Calculated properties

Task: estimate the r²SCAN result for MgZn$_{2}$BeO$_{4}$ in I$\bar{4}$2m, tetragonal.
Answer: shear modulus of elasticity 62 GPa and Young's modulus (Y) 164 GPa

Q: What does r²SCAN give for Ag$_{2}$CdSiTe$_{4}$ in I$\bar{4}$2m, tetragonal?
A: The shear modulus of elasticity is 15 GPa and the Young's modulus (Y) is 39 GPa.

Task: estimate the r²SCAN result for InO in I4/mmm.
Answer: shear modulus of elasticity 27 GPa and Young's modulus (Y) 75 GPa

Q: What does r²SCAN give for Hf$_{2}$CuGa$_{3}$ in Cm, monoclinic?
A: The shear modulus of elasticity is 72 GPa and the Young's modulus (Y) is 184 GPa.

Q: What does r²SCAN+U give for Li$_{5}$Ni$_{3}$Ti$_{2}$O$_{10}$ in P$\bar{1}$, triclinic?
A: The shear modulus of elasticity is 84 GPa and the Young's modulus (Y) is 210 GPa.

Task: estimate the r²SCAN+U result for β-Al2TiO5 in Cmcm.
Answer: shear modulus of elasticity 105 GPa and Young's modulus (Y) 268 GPa
When it is measured, the Young's modulus is 18 GPa (300 to 1260 K, mean over range, likely microcracked ceramic).

Q: What does r²SCAN give for BaSb2B2O7 in R32?
A: The shear modulus of elasticity is 36 GPa and the Young's modulus (Y) is 94 GPa.

Q: What does r²SCAN+rVV10 give for La$_{4}$Cu$_{2}$O in I4/mmm, tetragonal?
A: The shear modulus of elasticity is 23 GPa and the Young's modulus (Y) is 63 GPa.

Q: What does r²SCAN give for K$_{3}$AuSi$_{4}$ in Pmmn, orthorhombic?
A: The shear modulus of elasticity is 12 GPa and the Young's modulus (Y) is 31 GPa.

Task: estimate the r²SCAN+rVV10 result for MgBe2Te3 in Imm2.
Answer: shear modulus of elasticity 27 GPa and Young's modulus (Y) 70 GPa

Q: What does r²SCAN give for Ti4FeZn in P4/mmm?
A: The shear modulus of elasticity is 67 GPa and the Young's modulus (Y) is 173 GPa.

Task: estimate the r²SCAN result for ZrTiInN in P63mc.
Answer: shear modulus of elasticity 92 GPa and Young's modulus (Y) 229 GPa

Task: estimate the r²SCAN result for Ag$_{2}$CrF$_{8}$ in P$\bar{1}$, triclinic.
Answer: shear modulus of elasticity 19 GPa and Young's modulus (Y) 51 GPa

Q: What does r²SCAN+rVV10 give for Ba$_{3}$TaSb$_{3}$O in Pnma, orthorhombic?
A: The shear modulus of elasticity is 11 GPa and the Young's modulus (Y) is 29 GPa.

Q: What does r²SCAN+rVV10 give for Ba$_{2}$Ag$_{2}$Sn in C2/c, monoclinic?
A: The shear modulus of elasticity is 18 GPa and the Young's modulus (Y) is 47 GPa.

Task: estimate the r²SCAN result for NdCuSb2 in P4/nmm.
Answer: shear modulus of elasticity 32 GPa and Young's modulus (Y) 84 GPa

Task: estimate the r²SCAN+rVV10 result for SnHgRb2Te4 in I-42m, tetragonal.
Answer: shear modulus of elasticity 12 GPa and Young's modulus (Y) 30 GPa

Task: estimate the r²SCAN+rVV10 result for Ga$_{4}$SbAs$_{3}$ in P$\bar{4}$3m, cubic.
Answer: shear modulus of elasticity 43 GPa and Young's modulus (Y) 107 GPa

Task: estimate the r²SCAN+rVV10 result for SrPd$_{6}$Sn$_{4}$ in P$\bar{6}$m2, hexagonal.
Answer: shear modulus of elasticity 25 GPa and Young's modulus (Y) 71 GPa

Q: What does r²SCAN+U give for SrAu2O4 in I41/a?
A: The shear modulus of elasticity is 45 GPa and the Young's modulus (Y) is 119 GPa.

Task: estimate the r²SCAN result for MgBeS2 in I-42d.
Answer: shear modulus of elasticity 36 GPa and Young's modulus (Y) 93 GPa

Task: estimate the r²SCAN+U result for Magnéli phase V$_{5}$O$_{9}$.
Answer: shear modulus of elasticity 91 GPa and Young's modulus (Y) 236 GPa

Q: What does r²SCAN+U give for MgTi$_{2}$O$_{5}$ in C2/c, monoclinic?
A: The shear modulus of elasticity is 90 GPa and the Young's modulus (Y) is 230 GPa.
Measurements on MgTi2O5 (Cmcm) find a Young's modulus of 250 GPa (298 K).

Q: What does LDA give for SrCo2Ge2 in I4/mmm?
A: The shear modulus of elasticity is 63 GPa and the Young's modulus (Y) is 154 GPa.

Task: estimate the r²SCAN result for Cu$_{2}$ZnGeSeS$_{3}$ in Cm, monoclinic.
Answer: shear modulus of elasticity 35 GPa and Young's modulus (Y) 92 GPa

Task: estimate the r²SCAN result for Y3SiN2 in P63/mmc.
Answer: shear modulus of elasticity 84 GPa and Young's modulus (Y) 207 GPa

Q: What does r²SCAN give for Ba2FeO4 in P21/c?
A: The shear modulus of elasticity is 30 GPa and the Young's modulus (Y) is 79 GPa.

Task: estimate the r²SCAN result for ZnBi2B2O7 in Pba2.
Answer: shear modulus of elasticity 49 GPa and Young's modulus (Y) 127 GPa

Task: estimate the r²SCAN result for LaPtBr in P2$_{1}$3, cubic.
Answer: shear modulus of elasticity 7 GPa and Young's modulus (Y) 19 GPa

Q: What does r²SCAN+rVV10 give for Sn$_{5}$SbTe$_{4}$ in I4/m, tetragonal?
A: The shear modulus of elasticity is 25 GPa and the Young's modulus (Y) is 64 GPa.

Q: What does r²SCAN give for CaAs$_{2}$O$_{6}$ in P$\bar{3}$1m, trigonal?
A: The shear modulus of elasticity is 73 GPa and the Young's modulus (Y) is 184 GPa.

Q: What does r²SCAN give for Sc$_{2}$Ni$_{2}$Zn in P4/m, tetragonal?
A: The shear modulus of elasticity is 36 GPa and the Young's modulus (Y) is 97 GPa.